First-principles data

formula & space group & system & theory & remark & d$_{min}$(Ir–O) at peak stress (neighbor pairs of the unstrained lattice) [Å] & length of the longest original Ir–O bond at the stress maximum [Å] \\
\hline
iridium dioxide (IrO$_2$) & P4$_2$/mnm & rutile type, shear system (001)[010], other stress components held at zero & r2SCAN & run without spin, though a magnetic state lies lower at the highest stress & 1.96 & 2.10 \\